Relaxed structures from a DFT study of these cases:
- an In vacancy with added H near the interface of amorphous HfO2 on amorphous In2O3
- an In vacancy near the interface of amorphous HfO2 on amorphous In2O3

They can include metastable forms and reference structures, such as a clean host or a free molecule. Learned potentials proposed many of the starting structures, and made any amorphous part.

A periodic cell (HHf40In51O158), relaxed in HSE06:
250
Lattice="11 0 0 0 11 0 0 0 26.2338" pbc="T T T"
O 10.865 9.501 0.022
Hf 7.708 8.115 0.21
Hf 5.637 5.469 0.349
O 9.516 7.137 0.252
O 5.786 9.437 0.309
O 0.009 4.562 0.437
In 1.83 5.679 0.505
O 3.93 6.418 0.516
In 9.825 0.238 0.615
O 1.047 0.847 0.58
O 7.735 0.869 0.746
O 2.726 3.67 0.995
O 2.735 9.695 1.09
In 4.202 8.284 1.345
In 5.737 0.33 1.412
In 0.781 2.903 1.427
O 3.795 1.276 1.618
O 6.603 7.062 1.627
O 8.662 9.31 1.669
O 9.923 1.958 1.908
In 10.746 8.29 1.872
In 7.958 2.823 2.049
O 1.532 7.193 2.046
O 5.604 4.575 2.129
In 2.124 0.146 2.444
O 6.138 1.996 2.658
In 4.224 3.052 2.712
O 1.048 4.728 2.942
O 8.321 4.649 3.061
O 0.245 10.115 3.067
O 1.387 1.936 3.296
O 4.221 7.552 3.328
In 7.493 9.149 3.321
O 5.682 10.185 3.253
In 6.606 5.859 3.439
In 10.199 5.285 3.646
O 10.072 7.389 3.718
In 2.384 6.407 3.767
In 10.326 1.414 3.921
O 8.292 1.951 4.118
O 3.531 4.473 4.192
O 7.205 7.525 4.462
O 2.718 10.516 4.48
In 6.397 0.906 4.565
O 4.403 1.966 4.658
In 1.606 3.586 4.682
O 10.465 3.38 4.784
In 4.257 8.999 4.843
O 7.95 10.368 4.927
In 0.849 9.537 5.009
O 2.282 7.99 5.292
O 6.46 4.944 5.409
In 8.354 3.529 5.534
O 1.304 5.551 5.603
In 8.995 7.478 5.597
O 10.792 0.43 5.67
O 9.282 5.45 5.719
In 4.849 3.652 5.821
In 3.263 0.829 6.089
O 5.144 10.61 6.143
O 6.733 2.332 6.229
O 1.905 2.523 6.433
O 10.417 8.832 6.436
O 4.683 7.825 6.622
In 9.088 10.515 6.603
In 2.652 6.664 6.999
In 10.799 4.912 7.08
In 6.062 6.239 7.138
O 7.629 7.774 7.149
O 4.217 5.121 7.231
O 9.697 3.045 7.435
In 0.427 1.545 7.527
O 4.264 2.239 7.495
O 1.999 10.864 7.555
In 5.844 9.235 7.794
In 6.07 1.274 7.866
O 7.518 10.693 8.018
O 1.621 4.99 8.17
O 10.246 0.025 8.331
O 10.144 6.413 8.399
In 3.024 3.568 8.52
In 0.459 9.216 8.549
O 7.281 5.048 8.59
O 1.748 7.628 8.604
In 8.289 7.069 9.046
O 4.901 10.787 9.015
O 6.07 7.648 9.136
O 1.617 2.102 9.354
In 8.763 3.373 9.356
In 2.843 0.323 9.492
O 6.716 2.225 9.602
O 9.645 8.832 9.722
In 0.755 6.003 9.793
O 10.541 4.228 9.917
In 8.78 10.761 9.895
O 4.081 4.078 10.195
In 6.078 4.331 10.189
O 1.505 9.977 10.291
O 9.406 1.649 10.614
In 5.823 0.568 10.86
O 7.139 9.907 10.953
In 0.475 2.855 11.116
O 7.969 7.044 11.126
O 3.842 0.923 11.242
O 3.753 7.344 11.158
In 5.857 7.84 11.212
O 7.874 4.059 11.259
O 1.667 4.864 11.5
O 0.541 7.282 11.506
In 2.218 8.571 11.562
O 5.805 5.744 11.744
In 9.637 8.082 11.729
In 3.695 5.371 11.942
In 8.369 2.4 12.406
O 6.809 1.026 12.575
O 9.354 9.867 12.742
O 1.264 1.827 12.764
O 10.232 3.664 12.776
In 7.735 5.582 12.796
In 3.303 2.076 12.856
In 0.251 5.519 13.033
O 4.426 3.707 13.11
O 5.732 8.742 13.139
O 9.488 6.716 13.364
O 2.918 9.075 13.414
In 7.279 10.129 13.437
O 10.435 9.548 13.661
O 9.249 1.622 14.083
O 7.207 3.6 14.086
O 3.905 6.104 14.119
O 1.362 4.173 14.312
O 3.672 0.985 14.543
Hf 0.078 2.617 14.478
O 6.692 6.094 14.513
In 2.154 10.515 14.641
H 10.766 10.961 14.612
O 0.732 6.647 14.745
Hf 4.363 8.111 14.663
Hf 5.365 4.398 14.792
O 0.391 0.545 15.101
O 8.264 8.818 15.083
O 6.902 0.351 15.211
Hf 10.293 8.064 15.232
Hf 2.323 5.563 15.508
Hf 7.953 2.284 15.553
O 1.067 9.009 15.634
O 9.685 3.666 15.66
O 3.532 3.932 15.908
O 5.798 8.353 15.953
O 3.684 9.838 15.997
Hf 4.882 0.656 16.184
O 5.85 2.661 16.157
O 9.243 6.557 16.325
Hf 7.127 6.999 16.337
O 3.186 7.273 16.254
O 0.94 2.402 16.5
O 9.111 0.921 16.628
O 5.688 5.43 16.631
Hf 8.04 10.181 16.625
O 9.999 9.47 16.956
Hf 9.344 4.769 17.279
Hf 2.19 8.674 17.275
Hf 0.043 0.853 17.429
O 7.962 3.29 17.437
O 1.668 5.092 17.363
O 6.157 10.744 17.514
O 3.629 1.203 17.616
Hf 2.532 3.179 17.604
O 7.746 8.44 17.802
Hf 6.185 4.071 17.942
O 1.43 10.491 17.934
O 0.621 7.561 18.08
O 7.579 5.688 18.207
O 4.356 3.491 18.525
O 10.563 4.491 18.787
Hf 9.911 8.653 18.844
O 8.414 10.447 18.848
O 1.458 1.754 18.934
O 10.049 1.611 19.071
O 3.134 9.092 19.122
Hf 6.512 9.71 19.162
Hf 1.169 5.882 19.317
Hf 2.877 0.205 19.364
O 5.783 7.887 19.393
O 2.091 3.952 19.622
O 3.101 6.301 19.574
O 9.004 7.23 19.904
O 6.093 4.502 20.048
O 4.902 10.74 19.955
Hf 0.209 2.99 20.135
Hf 7.099 6.427 20.169
O 10.449 9.948 20.269
Hf 8.908 0.642 20.457
Hf 4.051 3.722 20.495
Hf 3.969 7.731 20.462
O 7.177 1.832 20.632
O 0.434 7.484 20.591
O 3.639 1.75 20.778
O 7.145 10.283 21.089
O 0.245 4.957 21.176
O 1.895 10.793 21.209
O 8.377 5.174 21.281
O 9.565 2.515 21.364
Hf 5.587 0.82 21.54
O 5.424 6.687 21.473
Hf 0.812 9.133 21.722
Hf 7.404 3.534 21.845
Hf 9.859 6.563 21.821
O 1.067 2.514 22.001
O 3.156 4.73 21.984
O 7.764 7.622 22.013
O 2.739 8.128 22.01
O 5.336 2.9 22.14
O 9.3 0.148 22.399
O 9.984 8.54 22.636
Hf 2.454 1.111 22.817
O 4.239 10.98 22.757
Hf 8.021 9.577 22.898
Hf 1.287 4.486 22.998
O 0.675 6.516 23.148
O 6.415 4.826 23.192
Hf 10.213 1.821 23.29
Hf 6.388 6.85 23.332
O 8.176 2.797 23.52
O 6.764 0.347 23.558
Hf 4.402 4.419 23.613
O 6.132 8.875 23.65
O 0.807 0.633 23.829
O 2.994 2.838 23.831
O 1.119 9.07 23.816
O 9.278 6.269 23.905
O 4.482 6.473 23.909
O 10.742 3.682 24.014
Hf 2.578 7.344 23.969
O 2.462 5.246 24.505
Hf 5.005 10.334 24.548
Hf 10.457 7.881 24.67
O 8.574 9.015 24.805
O 3.132 0.469 24.886
O 3.483 8.946 24.904
O 9.355 1.157 25.034
Hf 7.428 1.783 25.109
In 9.427 4.765 25.359
O 6.847 6.587 25.366
O 4.995 3.896 25.497
Hf 1.75 10.14 25.532
O 5.488 1.126 25.628
O 1.255 7.362 25.587
In 3.572 2.26 25.887
O 7.852 3.623 26.216

A periodic cell (HHf40In51O158, net moment 2 μB), relaxed in HSE06:
250
Lattice="11 0 0 0 11 0 0 0 26.2338" pbc="T T T"
O 10.871 9.486 0.027
Hf 7.717 8.108 0.228
O 9.516 7.132 0.267
O 5.792 9.443 0.291
O 0.008 4.548 0.424
Hf 5.586 5.487 0.353
O 3.891 6.443 0.531
In 9.833 0.229 0.614
O 1.056 0.837 0.572
In 1.807 5.683 0.573
O 7.742 0.847 0.737
O 2.728 3.668 0.993
O 2.753 9.693 1.095
In 5.744 0.334 1.402
In 0.782 2.893 1.419
In 4.24 8.297 1.382
O 3.801 1.277 1.61
O 6.549 7.105 1.636
O 8.667 9.308 1.678
O 9.924 1.952 1.896
In 10.741 8.314 1.905
In 7.966 2.839 2.043
O 5.595 4.599 2.129
O 1.521 7.222 2.079
In 2.133 0.148 2.446
O 6.141 2.011 2.631
In 4.223 3.063 2.705
O 1.048 4.748 2.915
O 8.32 4.691 3.009
O 0.249 10.139 3.084
O 5.688 10.195 3.241
O 1.39 1.946 3.286
In 7.506 9.171 3.343
In 6.607 5.886 3.444
O 4.224 7.571 3.36
In 10.194 5.307 3.626
O 10.056 7.408 3.73
In 2.385 6.439 3.792
In 10.323 1.423 3.915
O 8.291 1.989 4.1
O 3.527 4.5 4.183
O 7.213 7.547 4.48
O 2.728 10.543 4.484
In 6.394 0.938 4.553
O 4.407 2.004 4.645
In 1.604 3.604 4.665
O 10.467 3.399 4.754
In 4.268 9.031 4.867
O 7.96 10.417 4.92
In 0.862 9.578 5.041
O 2.29 8.023 5.313
O 6.469 4.984 5.417
In 8.367 3.546 5.541
O 1.315 5.573 5.591
In 8.998 7.488 5.633
O 10.778 0.457 5.673
O 9.288 5.462 5.696
In 4.848 3.703 5.811
In 3.268 0.866 6.091
O 5.157 10.664 6.133
O 6.738 2.368 6.209
O 1.892 2.543 6.421
O 10.415 8.859 6.44
O 4.705 7.88 6.641
In 9.078 10.534 6.616
In 2.671 6.69 7.005
In 10.808 4.941 7.063
O 4.233 5.171 7.236
In 6.085 6.285 7.166
O 7.647 7.817 7.194
O 9.7 3.084 7.425
In 0.417 1.564 7.52
O 4.268 2.302 7.463
O 1.983 10.886 7.536
In 6.062 1.308 7.83
In 5.853 9.268 7.84
O 7.509 10.74 8.015
O 1.625 5.003 8.163
O 10.242 0.048 8.34
O 10.131 6.442 8.362
In 3.02 3.58 8.527
O 7.316 5.095 8.619
O 1.742 7.646 8.584
In 0.414 9.2 8.564
O 4.841 10.85 8.966
In 8.321 7.145 9.131
O 6.048 7.628 9.147
In 8.764 3.453 9.345
O 1.598 2.114 9.354
In 2.777 0.29 9.493
O 6.673 2.291 9.573
O 9.638 8.841 9.722
In 0.744 6.038 9.764
O 10.539 4.287 9.931
In 8.787 10.795 9.919
O 4.083 4.11 10.193
In 6.076 4.387 10.183
O 1.466 9.946 10.322
O 9.383 1.744 10.575
O 6.869 9.916 10.671
In 5.737 0.703 10.794
In 0.463 2.882 11.102
O 3.758 0.934 11.236
O 7.997 7.196 11.233
O 3.674 7.386 11.228
In 5.792 7.879 11.219
O 7.859 4.118 11.278
O 1.674 4.842 11.517
O 0.469 7.225 11.474
O 5.791 5.792 11.748
In 2.079 8.57 11.701
In 3.682 5.39 11.935
In 9.677 8.322 11.894
O 8.665 10.187 12.001
In 8.328 2.417 12.382
O 6.668 1.128 12.538
O 1.268 1.938 12.811
O 10.215 3.662 12.771
In 7.742 5.673 12.777
In 3.317 2.049 12.887
In 0.223 5.54 12.961
O 4.397 3.716 13.119
O 5.725 8.772 13.155
O 9.519 6.684 13.447
O 10.815 9.168 13.445
In 7.165 10.255 13.449
O 2.968 9.043 13.479
O 9.216 1.629 14.066
O 7.182 3.591 14.099
O 3.944 6.095 14.165
O 1.187 4.346 14.425
Hf 0.034 2.605 14.456
O 6.704 6.091 14.537
H 10.75 10.905 14.457
O 3.638 0.935 14.568
Hf 4.418 8.104 14.69
In 2.132 10.425 14.695
Hf 5.378 4.386 14.78
O 0.881 6.79 14.777
O 8.381 9.091 14.903
O 0.351 0.444 15.01
Hf 10.268 8.146 15.067
O 6.847 0.416 15.223
Hf 7.932 2.31 15.566
Hf 2.403 5.537 15.565
O 9.664 3.654 15.669
O 1.12 8.789 15.694
O 3.503 3.864 15.883
O 5.921 8.391 15.923
O 3.703 9.797 16.037
Hf 4.864 0.641 16.196
O 5.841 2.676 16.192
O 9.199 6.556 16.288
O 3.283 7.239 16.338
Hf 7.107 6.921 16.391
O 0.934 2.308 16.456
O 9.091 0.935 16.618
O 5.651 5.413 16.645
Hf 8.034 10.197 16.587
O 10.046 9.546 16.923
Hf 9.348 4.776 17.27
Hf 0.021 0.769 17.41
O 1.692 5.061 17.39
Hf 2.261 8.573 17.402
O 7.963 3.301 17.453
O 6.154 10.718 17.504
O 3.64 1.2 17.644
Hf 2.506 3.123 17.61
O 7.807 8.431 17.757
O 1.5 10.444 17.842
Hf 6.169 4.049 17.952
O 7.561 5.68 18.214
O 0.631 7.538 18.157
O 4.328 3.498 18.521
O 10.567 4.461 18.781
Hf 9.877 8.632 18.786
O 8.409 10.431 18.833
O 1.448 1.7 18.917
O 10.057 1.556 19.06
O 3.153 9.071 19.197
Hf 6.515 9.689 19.151
Hf 2.886 0.182 19.374
Hf 1.162 5.84 19.367
O 5.802 7.858 19.391
O 2.083 3.902 19.637
O 3.098 6.296 19.572
O 9.023 7.201 19.894
O 4.923 10.735 19.941
Hf 0.203 2.948 20.131
O 6.094 4.468 20.056
Hf 7.117 6.398 20.19
O 10.46 9.884 20.229
Hf 8.908 0.607 20.449
Hf 4.049 3.681 20.5
Hf 3.992 7.678 20.514
O 7.182 1.797 20.625
O 0.473 7.41 20.671
O 3.631 1.716 20.779
O 7.154 10.244 21.079
O 0.245 4.908 21.187
O 1.891 10.76 21.205
O 8.388 5.138 21.281
O 9.564 2.477 21.351
O 5.449 6.651 21.493
Hf 5.601 0.783 21.551
Hf 0.813 9.096 21.729
Hf 7.407 3.499 21.841
Hf 9.869 6.531 21.839
O 1.064 2.471 21.998
O 3.168 4.712 21.977
O 7.778 7.586 22.01
O 2.751 8.084 22.04
O 5.34 2.86 22.139
O 9.318 0.104 22.381
O 9.99 8.51 22.644
O 4.237 10.94 22.747
Hf 2.458 1.077 22.817
Hf 8.027 9.546 22.896
Hf 1.297 4.446 23.014
O 6.426 4.788 23.195
O 0.651 6.457 23.197
Hf 10.219 1.781 23.281
Hf 6.431 6.811 23.365
O 6.766 0.314 23.534
O 8.186 2.756 23.506
Hf 4.408 4.399 23.618
O 6.137 8.839 23.64
O 0.812 0.593 23.827
O 2.988 2.818 23.823
O 1.123 9.028 23.827
O 9.241 6.248 23.912
O 4.515 6.446 23.938
O 10.745 3.641 24.011
Hf 2.587 7.309 24.001
O 2.484 5.219 24.499
Hf 5.011 10.303 24.548
Hf 10.46 7.852 24.688
O 8.569 8.987 24.805
O 3.14 0.448 24.88
O 3.489 8.925 24.908
O 9.36 1.11 25.016
Hf 7.438 1.757 25.107
In 9.428 4.731 25.346
O 6.856 6.562 25.397
O 4.988 3.891 25.508
Hf 1.76 10.118 25.538
O 5.494 1.115 25.606
O 1.257 7.335 25.607
In 3.571 2.245 25.886
O 7.876 3.574 26.195

A periodic cell (HHf40In51O158, charge -1, net moment 1 μB), relaxed in HSE06:
250
Lattice="11 0 0 0 11 0 0 0 26.2338" pbc="T T T"
O 10.909 9.514 0.046
Hf 7.733 8.174 0.237
O 5.837 9.519 0.238
Hf 5.466 5.609 0.291
O 9.527 7.196 0.297
O 0.008 4.57 0.386
In 9.861 0.261 0.603
O 1.086 0.869 0.562
O 3.802 6.579 0.596
O 7.767 0.864 0.714
In 1.747 5.755 0.741
O 2.729 3.723 0.987
O 2.81 9.727 1.115
In 5.76 0.414 1.359
In 0.783 2.924 1.402
In 4.357 8.394 1.509
O 3.809 1.336 1.58
O 6.443 7.276 1.652
O 8.681 9.359 1.697
O 9.931 1.983 1.877
In 7.984 2.909 2.011
In 10.716 8.4 1.968
O 5.565 4.723 2.066
O 1.483 7.32 2.195
In 2.154 0.191 2.45
O 6.138 2.111 2.576
In 4.212 3.173 2.645
O 1.014 4.794 2.849
O 8.303 4.789 2.934
O 0.25 10.212 3.129
O 5.697 10.254 3.151
O 1.385 1.99 3.277
In 6.591 5.971 3.414
In 7.503 9.24 3.361
O 4.234 7.686 3.487
In 10.175 5.355 3.614
O 10.005 7.444 3.746
In 10.309 1.457 3.904
In 2.404 6.562 3.88
O 8.282 2.071 4.057
O 3.49 4.639 4.142
In 6.361 1.034 4.495
O 7.205 7.611 4.496
O 2.726 10.598 4.475
O 4.337 2.167 4.556
In 1.602 3.674 4.622
O 10.462 3.454 4.714
O 7.957 10.514 4.901
In 4.298 9.143 5.01
In 0.884 9.685 5.122
O 6.445 5.08 5.383
O 2.308 8.109 5.435
In 8.358 3.579 5.548
O 1.281 5.633 5.578
O 10.713 0.499 5.679
O 9.273 5.478 5.704
In 8.986 7.506 5.653
In 4.823 3.813 5.768
In 3.238 0.993 6.029
O 5.145 10.918 5.987
O 6.704 2.454 6.158
O 1.82 2.611 6.399
O 10.404 8.885 6.449
In 9.027 10.541 6.637
O 4.776 8.094 6.791
In 10.812 4.915 7.047
In 6.058 6.37 7.137
In 2.631 6.737 7.068
O 4.208 5.29 7.181
O 7.682 7.816 7.255
O 4.25 2.422 7.386
O 9.699 3.062 7.391
O 1.937 10.933 7.434
In 0.373 1.547 7.51
In 5.998 1.299 7.715
O 7.471 10.766 8.018
O 1.623 5.02 8.16
In 5.933 9.22 8.241
O 10.175 6.428 8.348
O 10.196 0.013 8.374
In 2.986 3.576 8.525
O 7.381 4.979 8.579
In 0.309 9.138 8.574
O 1.727 7.66 8.667
O 4.702 10.919 8.811
In 8.326 6.977 9.128
O 6.031 7.305 9.158
O 1.565 2.112 9.335
In 8.737 3.359 9.321
In 2.696 0.277 9.431
O 6.614 2.248 9.505
O 9.56 8.752 9.704
In 0.73 5.993 9.795
O 10.513 4.241 9.908
In 8.703 10.695 10.007
In 6.079 4.369 10.137
O 4.078 4.11 10.167
O 1.409 9.938 10.301
O 6.578 9.724 10.355
O 9.36 1.689 10.566
In 5.682 0.611 10.679
In 0.417 2.842 11.112
O 3.72 0.883 11.184
O 7.995 7.09 11.228
O 3.69 7.349 11.232
In 5.809 7.807 11.226
O 7.842 4.047 11.269
O 1.661 4.824 11.512
O 0.476 7.221 11.496
In 2.114 8.561 11.633
O 5.79 5.718 11.774
In 3.683 5.346 11.934
In 9.651 8.239 11.864
O 8.828 10.123 12.047
O 6.709 0.992 12.384
In 8.323 2.348 12.375
O 1.259 1.877 12.798
In 3.316 1.989 12.846
O 10.216 3.63 12.777
In 7.761 5.583 12.766
In 0.234 5.497 13.003
O 4.359 3.678 13.134
O 5.746 8.736 13.152
O 9.531 6.689 13.45
O 10.905 9.217 13.445
H 10.425 10.056 13.371
In 7.242 10.193 13.377
O 2.933 9.062 13.453
O 9.234 1.582 14.062
O 7.144 3.466 14.064
O 3.965 6.089 14.161
O 1.222 4.284 14.426
O 3.707 0.894 14.52
Hf 0.068 2.528 14.493
O 6.788 5.973 14.557
O 0.887 6.792 14.738
Hf 4.39 8.117 14.66
In 2.071 10.446 14.667
Hf 5.384 4.327 14.777
O 8.435 9.022 14.87
O 6.886 0.357 15.173
O 0.521 0.576 15.236
Hf 10.255 8.037 15.179
Hf 2.405 5.531 15.543
Hf 7.959 2.251 15.556
O 9.629 3.635 15.628
O 1.111 8.753 15.717
O 3.526 3.865 15.895
O 5.915 8.319 15.885
O 3.683 9.78 16.025
Hf 4.876 0.615 16.162
O 5.862 2.635 16.197
O 9.244 6.522 16.307
O 3.284 7.24 16.314
Hf 7.107 6.875 16.385
O 9.126 0.874 16.623
O 0.854 2.542 16.6
Hf 8.066 10.149 16.554
O 5.667 5.373 16.653
O 10.032 9.385 16.895
Hf 0.116 0.81 17.33
Hf 9.375 4.713 17.269
O 1.757 5.117 17.406
Hf 2.326 8.579 17.422
O 7.991 3.246 17.468
O 6.186 10.683 17.464
O 3.638 1.181 17.599
Hf 2.537 3.153 17.624
O 7.775 8.396 17.742
O 1.496 10.411 17.882
Hf 6.207 4.015 17.959
O 7.598 5.644 18.211
O 0.684 7.547 18.184
O 4.381 3.452 18.542
O 10.601 4.471 18.784
Hf 9.928 8.626 18.814
O 8.456 10.387 18.815
O 1.51 1.692 18.933
O 10.1 1.558 19.043
Hf 6.547 9.674 19.126
O 3.217 9.059 19.212
Hf 2.921 0.182 19.371
Hf 1.201 5.849 19.372
O 5.828 7.85 19.438
O 2.122 3.912 19.634
O 3.138 6.3 19.606
O 9.058 7.191 19.888
O 4.97 10.765 19.903
Hf 0.24 2.941 20.112
O 6.128 4.472 20.063
Hf 7.147 6.394 20.198
O 10.485 9.885 20.261
Hf 8.959 0.601 20.413
Hf 4.091 3.669 20.509
O 7.223 1.793 20.604
Hf 4.029 7.668 20.567
O 0.503 7.427 20.695
O 3.655 1.708 20.793
O 7.183 10.235 21.058
O 0.284 4.922 21.185
O 1.937 10.736 21.207
O 9.602 2.481 21.332
O 8.422 5.141 21.292
Hf 5.645 0.775 21.535
O 5.486 6.638 21.55
Hf 7.449 3.488 21.826
Hf 0.846 9.098 21.767
Hf 9.899 6.54 21.852
O 1.103 2.471 21.984
O 3.216 4.718 21.968
O 7.819 7.59 21.998
O 5.386 2.853 22.128
O 2.78 8.052 22.095
O 9.339 0.115 22.359
O 10.018 8.521 22.669
O 4.276 10.932 22.727
Hf 2.503 1.075 22.803
Hf 8.053 9.557 22.882
Hf 1.33 4.455 23.002
O 6.475 4.773 23.211
O 0.628 6.446 23.238
Hf 10.26 1.774 23.255
Hf 6.533 6.79 23.402
O 6.802 0.303 23.51
O 8.233 2.75 23.484
Hf 4.445 4.412 23.615
O 6.173 8.824 23.632
O 0.848 0.574 23.789
O 3.024 2.822 23.812
O 9.193 6.271 23.918
O 1.149 9.006 23.87
O 10.776 3.637 23.987
O 4.616 6.432 24.079
Hf 2.624 7.301 24.07
O 2.537 5.229 24.447
Hf 5.048 10.303 24.541
Hf 10.476 7.86 24.722
O 8.588 9.015 24.809
O 3.168 0.457 24.867
O 3.521 8.943 24.91
O 9.403 1.099 24.989
Hf 7.479 1.754 25.086
In 9.442 4.713 25.298
O 4.975 3.935 25.526
O 6.903 6.582 25.456
O 5.517 1.162 25.555
O 1.265 7.314 25.645
Hf 1.808 10.127 25.56
In 3.574 2.274 25.87
O 7.934 3.54 26.152

A periodic cell (HHf40In51O158, charge -2), relaxed in HSE06:
250
Lattice="11 0 0 0 11 0 0 0 26.2338" pbc="T T T"
O 10.911 9.521 0.049
Hf 7.734 8.178 0.227
O 5.835 9.524 0.248
Hf 5.489 5.609 0.298
O 9.527 7.201 0.295
O 0.011 4.574 0.388
In 9.862 0.266 0.606
O 1.084 0.874 0.572
O 3.821 6.574 0.591
O 7.767 0.874 0.721
In 1.762 5.75 0.695
O 2.729 3.725 0.992
O 2.807 9.726 1.116
In 5.758 0.418 1.366
In 0.782 2.931 1.416
In 4.356 8.393 1.499
O 3.805 1.337 1.587
O 6.458 7.267 1.65
O 8.681 9.362 1.694
O 9.93 1.985 1.887
In 7.981 2.908 2.015
In 10.717 8.387 1.958
O 5.57 4.719 2.074
O 1.481 7.294 2.174
In 2.149 0.188 2.453
O 6.135 2.111 2.587
In 4.21 3.172 2.651
O 1.01 4.775 2.858
O 8.307 4.787 2.934
O 0.252 10.195 3.126
O 5.698 10.251 3.155
O 1.38 1.98 3.286
In 6.598 5.966 3.418
In 7.507 9.238 3.358
O 4.231 7.682 3.474
In 10.178 5.346 3.624
O 10.008 7.436 3.744
In 10.303 1.453 3.913
In 2.4 6.548 3.864
O 8.275 2.069 4.063
O 3.486 4.636 4.143
In 6.357 1.028 4.502
O 7.208 7.609 4.493
O 2.723 10.59 4.476
O 4.326 2.163 4.56
In 1.599 3.664 4.631
O 10.457 3.443 4.725
O 7.961 10.511 4.898
In 4.294 9.135 5.002
In 0.88 9.672 5.122
O 6.442 5.074 5.382
O 2.304 8.092 5.417
In 8.35 3.57 5.56
O 1.265 5.623 5.574
O 10.71 0.484 5.68
O 9.269 5.468 5.706
In 8.986 7.495 5.654
In 4.821 3.805 5.772
In 3.232 0.982 6.036
O 5.139 10.913 5.987
O 6.691 2.448 6.162
O 1.809 2.596 6.402
O 10.401 8.872 6.446
In 9.024 10.525 6.643
O 4.778 8.095 6.776
In 10.799 4.89 7.06
In 6.046 6.366 7.141
In 2.611 6.718 7.055
O 4.198 5.288 7.167
O 7.679 7.806 7.251
O 4.242 2.417 7.386
O 9.676 3.039 7.384
O 1.938 10.921 7.437
In 0.368 1.526 7.517
In 5.989 1.292 7.724
O 7.461 10.76 8.004
O 1.616 5.003 8.154
In 5.924 9.219 8.239
O 10.167 6.405 8.353
O 10.192 10.994 8.377
In 2.973 3.558 8.534
O 7.362 4.971 8.568
O 1.716 7.64 8.649
In 0.307 9.122 8.59
O 4.695 10.913 8.818
In 8.317 6.966 9.121
O 6.005 7.306 9.147
O 1.558 2.091 9.326
In 8.718 3.335 9.323
In 2.695 0.264 9.449
O 6.599 2.243 9.507
O 9.554 8.734 9.7
In 0.726 5.964 9.803
O 10.514 4.198 9.873
In 8.693 10.667 10.028
In 6.068 4.366 10.139
O 4.066 4.12 10.157
O 6.585 9.727 10.344
O 1.417 9.915 10.303
O 9.34 1.664 10.56
In 5.675 0.606 10.701
In 0.403 2.812 11.11
O 3.717 0.917 11.187
O 7.959 7.08 11.196
O 3.676 7.343 11.227
In 5.799 7.801 11.225
O 7.836 4.034 11.258
O 1.647 4.795 11.505
O 0.477 7.201 11.48
In 2.093 8.544 11.669
O 5.776 5.708 11.768
In 3.667 5.341 11.942
In 9.639 8.182 11.873
O 8.855 10.079 12.059
O 6.741 0.956 12.382
In 8.322 2.343 12.383
O 1.222 1.775 12.753
O 10.211 3.593 12.766
In 7.745 5.574 12.764
In 3.261 2.014 12.864
In 0.225 5.444 13.043
O 4.371 3.665 13.123
O 5.768 8.728 13.144
H 10.472 10.002 13.336
O 9.494 6.647 13.394
O 10.965 9.172 13.423
In 7.282 10.167 13.402
O 2.965 9.063 13.455
O 9.218 1.561 14.065
O 7.145 3.474 14.059
O 3.946 6.08 14.137
O 1.343 4.118 14.349
O 3.693 0.908 14.525
Hf 0.082 2.507 14.498
O 6.76 5.981 14.549
O 0.795 6.619 14.72
Hf 4.404 8.109 14.67
In 2.072 10.45 14.659
Hf 5.372 4.332 14.781
O 8.518 9.028 14.888
O 6.888 0.349 15.174
O 0.531 0.605 15.247
Hf 10.402 8.06 15.215
Hf 2.361 5.53 15.5
Hf 7.963 2.247 15.551
O 9.646 3.641 15.604
O 1.144 8.922 15.767
O 3.543 3.881 15.909
O 5.958 8.334 15.864
O 3.736 9.784 16.022
Hf 4.88 0.608 16.158
O 5.872 2.639 16.198
O 9.26 6.535 16.311
O 3.274 7.227 16.281
Hf 7.141 6.881 16.373
O 9.12 0.881 16.636
O 0.838 2.548 16.636
Hf 8.083 10.136 16.56
O 5.688 5.384 16.656
O 10.032 9.42 16.962
Hf 9.399 4.722 17.246
Hf 0.11 0.798 17.339
Hf 2.296 8.618 17.342
O 1.738 5.117 17.384
O 8.007 3.265 17.45
O 6.196 10.697 17.473
O 3.631 1.18 17.591
Hf 2.541 3.163 17.61
O 7.772 8.402 17.757
Hf 6.217 4.019 17.95
O 1.478 10.434 17.985
O 0.677 7.543 18.145
O 7.613 5.65 18.214
O 4.391 3.449 18.544
O 10.598 4.487 18.79
Hf 9.957 8.639 18.844
O 8.452 10.397 18.845
O 1.52 1.718 18.959
O 10.101 1.569 19.054
Hf 6.55 9.688 19.128
O 3.217 9.067 19.197
Hf 1.204 5.864 19.338
Hf 2.914 0.191 19.368
O 5.829 7.862 19.436
O 2.124 3.935 19.629
O 3.145 6.286 19.61
O 9.053 7.204 19.902
O 4.97 10.783 19.907
Hf 0.244 2.957 20.106
O 6.132 4.484 20.062
Hf 7.146 6.405 20.18
O 10.481 9.915 20.295
Hf 8.961 0.616 20.424
Hf 4.086 3.695 20.501
Hf 4.017 7.691 20.532
O 7.224 1.813 20.616
O 0.488 7.463 20.655
O 3.662 1.733 20.808
O 7.17 10.255 21.078
O 0.285 4.948 21.184
O 1.943 10.754 21.226
O 9.606 2.5 21.34
O 8.416 5.162 21.304
Hf 5.635 0.799 21.526
O 5.481 6.653 21.539
Hf 7.446 3.509 21.832
Hf 9.899 6.559 21.839
Hf 0.85 9.115 21.763
O 1.105 2.494 21.991
O 3.209 4.731 21.98
O 7.816 7.613 22.008
O 5.386 2.88 22.136
O 2.779 8.071 22.079
O 9.332 0.138 22.379
O 10.02 8.536 22.67
O 4.284 10.956 22.739
Hf 2.504 1.094 22.804
Hf 8.052 9.574 22.885
Hf 1.328 4.478 22.994
O 6.474 4.791 23.224
O 0.654 6.482 23.213
Hf 10.264 1.797 23.258
Hf 6.504 6.813 23.377
O 6.809 0.318 23.541
O 8.232 2.772 23.494
Hf 4.444 4.421 23.615
O 6.172 8.843 23.646
O 0.85 0.6 23.8
O 3.033 2.833 23.823
O 9.228 6.284 23.922
O 1.151 9.031 23.866
O 10.776 3.662 23.988
Hf 2.622 7.317 24.049
O 4.594 6.449 24.054
O 2.522 5.242 24.464
Hf 5.049 10.322 24.546
Hf 10.478 7.876 24.713
O 8.596 9.034 24.814
O 3.169 0.466 24.877
O 3.52 8.954 24.906
O 9.41 1.129 25.003
Hf 7.481 1.764 25.087
In 9.441 4.725 25.302
O 6.897 6.599 25.44
O 4.974 3.949 25.53
O 5.514 1.177 25.572
O 1.267 7.334 25.635
Hf 1.808 10.134 25.558
In 3.575 2.283 25.875
O 7.926 3.561 26.162
